crystal & symmetry & case & method & remark & result \\
\hline
orthorhombic HfSi2 & Cmcm, No. 63 & freestanding (110) thin film (t = 0.47 nm), 8 atomic layers, symmetric Si termination, as-cut d_12 = 0.38 Å to the subsurface Si layer & PBEsol on rescaled r2SCAN geometries & not checked against measurements & excess energy with respect to bulk at 0 K with diamond-cubic silicon as the reference for surplus atoms 0.729 eV per atom; excess energy per unit nominal surface area at 0 K with diamond-structure silicon as the reference for surplus atoms 1.73 J/m2 \\
Ti2AlC & P63/mmc & Ca migration by the vacancy mechanism, on Al's site, paired with a vacancy of Al & PBEsol on r2SCAN geometries & not checked against measurements; a structure wasn't relaxed in its final electronic state; activation energies built on it missed their lab check & migration barrier within the (001) plane 0.82 eV; E_saddle,max (solute hops) − E_min (solute–vacancy pair) 0.40 eV \\
SiH2Cl2/m-ZrO2(001) (clean surface) & - & coverage 0.93 per nm², reacted: split into SiH2 (on O and Zr) and 2 × Cl (on Zr), 2 Si-Cl bonds opened & RPBE-D3//r2SCAN+rVV10 & not checked against measurements; the surface is metastable, as it has a lower form; other products may be lower & energy change on reactive adsorption of the gas-phase molecule (negative if exothermic) -2.52 eV \\
bare Co(0001) & - & N atom (bonded to 3 C; one of 2 alike) of intact adsorbed 1,3-dimethylimidazol-2-ylidene, coverage 1.19 per nm² & RPBE ΔSCF on r2SCAN+rVV10 geometries & not checked against measurements; the hole is probably overscreened in this small cell & core-level N 1s binding-energy shift (relative to N bonded to 3 C in gaseous IMe, after adding the adsorbate-free surface's work function) -0.36 eV \\
gas-phase protolysis Ir(acac)(CO)2 + CH3CH(CH3)OH → Ir(CH3CH(CH3)O)(CO)2 + Hacac & - & Hacac: acetylacetone (enol), acac: acetylacetonate & ωB97X-D3(BJ) & - & reaction entropy ΔS_r (298 K, 1 bar) 32.3 J/(mol K); ΔZPE_rxn -1.9 kJ/mol \\
a-Ga-Zn-O (cation ratio Ga:Zn = 1:5) & - & Zn atom (bonded to 5 O at 1.96 to 2.37 Å), sample 3, generated by quenching, no defect introduced & HSE06 on r2SCAN geometries & such values missed their lab check; a learned potential made the glass & ⁶⁷Zn NQCC (C_Q) -10.9 MHz \\
bare Al(111) & - & ordered monolayer of the thiol C11H25NS (R-SH → RS* + ½ H2, R = 11-aminoundecyl) & optB88-vdW on rev-vdW-DF2 geometries & this kind of calculation missed its lab check & surface density that minimises the energy per adsorbed molecule (3.63, 4.15 and 4.84 compared) 3.63 molecules/nm² \\
HfO4Zr & Pc, No. 7 & N on the O site complexed with Ti on the Hf site, ordered alloy, lowest-energy configuration for each charge state & hybrid DFT (HSE06) & not checked against measurements & lowest of the three principal elastic dipole components, charge -1, Fermi level pinned to the VBM (positive = lattice dilation) -4.2 eV; P_2 (principal elastic dipole components ordered P_1 ≤ P_2 ≤ P_3, positive = expansive), q = -1, E_F = E_VBM -2.4 eV; P_max(q = -1, E_F = E_VBM), largest eigenvalue of the elastic dipole tensor (positive = expansion) 1.7 eV \\
reaction Rh(acac)(cod)* → Rh(cyclo[CH2CH2CHCHCH2CHCHCH])(acac)* + H* on Rh(211) precovered with 4.5 Si per nm² & - & 1.78 nm² cell, acac: acetylacetonate, cod: 1,5-cyclooctadiene & rev-vdW-DF2 & this method missed its lab check on clean surfaces' barriers & activation energy (E_a) relative to the adsorbed reactant state 0.93 eV; energy of the activated complex relative to the reactant in the gas phase -2.26 eV \\
hexagonal AlN & P63mc, No. 186 & Na substituting for Al at a c-type threading screw dislocation (TSD), pure screw, b = [0001] along its own line, minimum-energy core found, single defect in a cell 10.0 Å long along the line & HSE06 on r2SCAN geometries & the same calculation in r2SCAN missed its lab check in Si & binding energy to the dislocation (positive = attractive) at a Fermi level 1.8 eV above the VBM 5.74 eV; binding energy to the dislocation (positive = attractive) at a Fermi level 3.94 eV above the VBM 3.65 eV \\
α-quartz SiO2(0001) with 9.7 geminal silanols per nm², after 6.3 exchanges per nm² of OH for F & - & one impact of a neutral 50 eV Ar atom, incident along the normal, aimed at a point 0.1 Å from the highest Si atom, on a line that passes 1.10 Å from F 0.1 Å above the top and 1.50 Å from O 0.4 Å below the top, slab at 0 K & r2SCAN+rVV10 on r2SCAN geometries & not checked against measurements; one trajectory, not a mean & reaction energy for initial slab + free projectile → relaxed slab + outgoing species at rest 6.88 eV \\
gaseous In(allyl) & - & name: (allyl)indium & binary-encounter-Bethe (BEB) theory on G0W0 levels//ωB97X-D3(BJ) & not checked against measurements; a structure keeps a stray imaginary mode & electron energy at the ionization cross section maximum 68 eV \\
sublimation 1/2 Os2(C5H4Me)2(CO)4(s) → OsC8H7O2(g) & - & molecular crystal, P21/c symmetry, primitive-cell Z = 2, hypothetical structure with the Ru analogue as template & PBE0-D4//rev-vdW-DF2 & the same calculation in rev-vdW-DF2 missed its lab check on differences between like compounds & static-lattice sublimation energy 196.9 kJ/mol; Δ_subH at 298 K 191.6 kJ/mol \\
anatase O2Ti & I41/amd, No. 141 & interstitial Pd (Pd_i) diffusion, path: the lowest for long-range travel, charge +2 & DFT (r2SCAN) & not checked against measurements & migration barrier 1.38 eV; migration volume (positive if pressure raises the barrier) 3.6 Å³; dE_m/dε for in-plane biaxial strain, (001) plane (ε > 0 in tension) 11 meV/%; (∂E_m/∂ε)_min over orientations, uniaxial stress along [100], tension positive -72 meV/%; maximum strain derivative of the migration barrier over orientations, uniaxial stress along [100] (tensile strain positive) 81 meV/% \\
defect complex of C_O and H near the interface of amorphous SiO2 on amorphous InGaZnO4 & - & 1.7 Å from interface 1 on the amorphous InGaZnO4 side & HISS & one site in one model; a metastable level in HSE06; the passivant doesn't stay bonded at the defect; includes a wider rearrangement of the stack; its depth differs with its charge; the same calculation in HSE06 missed its lab check & (+1/0) charge transition level above the a-InGaZnO4 VBM 2.99 eV \\
amorphous oxide with a metal composition of In:Ga:Zn = 1:3:2 & - & Ga atom (neighbours O at 1.83, 1.85, 1.86 and 1.87 Å; nearest metal Ga at 2.81 Å; 2.18 Å from the defect) at an O vacancy (charge +2; the missing O was bonded to 2 Ga and 1 Zn; nearest metals Ga at 2.0 Å, Zn at 2.2 Å, Ga at 2.2 Å, Ga at 2.9 Å and Ga at 2.9 Å) & DFT (r2SCAN) & not checked against measurements; a learned potential made the glass; without the cell's charged background, about 0.2 eV higher per unit of positive charge; with the core hole its sign may differ & initial-state Ga 1s binding energy relative to the average for gallium in the defect-free film 0.37 eV; defect-induced initial-state shift in the Ga 1s binding energy of the same atom 0.86 eV \\
a-Ga-Zn-O (cation ratio Ga:Zn = 2:1) & - & Zn atom (with a share of the trapped electrons; neighbours O at 1.91, 2.00 and 2.35 Å; nearest metal Zn at 2.31 Å; 2.58 Å from the defect) at interstitial H (charge -1; as a hydroxyl; nearest metals Ga at 2.5 Å, Zn at 2.5 Å, Zn at 2.5 Å, Zn at 2.6 Å and Ga at 2.7 Å) & LAK ΔSCF on r2SCAN geometries & not checked against measurements; a learned potential made the glass; metals trap two of the electrons; includes a lasting rearrangement of the glass; without the cell's charged background, about 0.2 eV higher per unit of positive charge & Zn 2p core-level binding energy shift relative to the Zn average in the defect-free film -0.63 eV \\
amorphous oxide with a metal composition of In:Ga:Zn = 3:1:2 & - & O atom (neighbours In at 2.08 Å (which has 5 O), In at 2.11 Å (4 O), In at 2.15 Å (5 O); 2.4 Å from the defect) at an O vacancy (charge 0; the missing O was bonded to 4 In; nearest metals In at 1.7 Å, In at 2.1 Å, In at 2.2 Å, In at 2.4 Å and Ga at 3.4 Å), spectrum broadened by 1 eV, photon energies calibrated using the experimental ZnO peak & r2SCAN with half a core hole & not checked against measurements; a learned potential made the glass; includes a lasting rearrangement of the glass & σ_peak (O K-edge absorption, 1st of 4 peaks) 0.79 Mb; X-ray absorption cross-section σ at the 2nd of 4 O K-edge peaks 0.79 Mb; O K-edge XANES peak cross-section (peak 3 of 4) 0.87 Mb; O K-edge XAS intensity at the top of peak 4 of 4 (as a cross section) 0.47 Mb \\
hexagonal B2Zr & P6/mmm, No. 191 & solute Fe atoms, chemical-potential range limited by precipitation of the pure elements or by vacancies forming spontaneously, without other compounds as competing phases & DFT (r2SCAN) & this method missed its lab check; may not be converged with the cell's size; this route is in doubt & equilibrium activation energy Q for diffusion via Zr vacancies in the Zr-rich limit, measured from its lowest-energy site 11.20 eV; equilibrium activation energy Q for diffusion via Zr vacancies in the B-rich limit, measured from its lowest-energy site 6.71 eV \\
O vacancy decorated with 2 F atoms in the interfacial region of Al2O3 on In0.5Ga0.5As(110) & - & on the amorphous Al2O3 side, 0.3 Å from interface 1 between Al2O3 and the top (110) face of In0.5Ga0.5As & DFT (r2SCAN) & one site in one model; includes a wider rearrangement of the stack; not checked against measurements & passivation energy gain relative to 2 free F atoms (positive = bound), for charge 0 both with and without the added atoms 9.89 eV; energy released on binding 2 free F atoms, E_F = E_VBM of In0.5Ga0.5As 9.89 eV; binding energy relative to 2 free F atoms (positive if bound), Fermi level at mid-gap of In0.5Ga0.5As 9.89 eV; binding energy of 2 F atoms with respect to free atoms, positive for bound, Fermi level at the In0.5Ga0.5As conduction-band edge 9.89 eV \\
an adatom of F on free-standing monolayer MoS2 (2H) under 2% biaxial compression & - & - & hybrid DFT (HSE06) & such values missed their lab check & (+1/0) thermodynamic transition level above the valence band edge 0.81 eV; (+1/0) thermodynamic transition level below the conduction band edge 1.69 eV; ε(+1/0) − E_vac -5.48 eV; (0/-1) thermodynamic transition level above the valence band edge 1.39 eV; (0/-1) thermodynamic transition level below the conduction band edge 1.11 eV; ε(0/-1) − E_vac -4.90 eV \\
step HCOOH* → HCOO* + H* on p-cymene-precovered Ru(0001) (0.6 p-cymene/nm²) & - & 1.59 nm² cell, cymene: p-cymene & optB88-vdW//rev-vdW-DF2 & the same calculation in rev-vdW-DF2 missed its lab check on clean surfaces' barriers & activation energy (E_a) relative to the adsorbed reactant state 0.25 eV; activation barrier for the back reaction starting from separately adsorbed products 1.35 eV \\
Ge(110), with one H on each top Ge atom & - & etch step (*Ge)(*GeH)GeF2 + HCl(g) → (*GeH)GeClF2 + *GeH (HCl breaking the Ge-Ge back bond; once the site has reacted with 1 HF), 1.36 nm² cell & HSE06-D3(BJ)//r2SCAN+rVV10 & r2SCAN+rVV10 missed its lab check on barriers & energy barrier from the adsorbed reactants to the transition state 1.85 eV; transition-state energy minus the sum of the isolated reactant energies 1.55 eV; activation energy of the reverse reaction 2.21 eV \\
amorphous In-Ga-Zn oxide (In:Ga:Zn = 10:1:1) & - & Ga atom (with a share of the trapped electrons; neighbours O at 1.91, 1.92 and 1.96 Å; nearest metal In at 2.80 Å; 1.59 Å from the defect) at an O vacancy with one H 3.3 Å away (charge -1; as H on metal; the missing O was bonded to 2 Ga and 1 Zn; the metals nearest to the vacant site are Ga at 1.6 Å, In at 2.0 Å, Ga at 2.2 Å, Zn at 3.3 Å and In at 3.7 Å) & DFT (r2SCAN) & such values missed their lab check; a learned potential made the glass; it may ionize in a larger cell; metals trap two of the electrons, and in HSE06 such forms are almost never as stable as charge +1; includes a lasting rearrangement of the glass & C_Q(⁷¹Ga) -17.8 MHz; quadrupole asymmetry parameter η 0.83 \\